## CdHgTe2, (11-20) film, about 7 Å thick ({110} on the underlying cubic axes)
HSE06@PBE results
IP: 5.51 eV

## trigonal MoSeTe [#156], sheet, 1 layer thick
DFT-HSE06 results
remark: doubtful
IP: 5.89 eV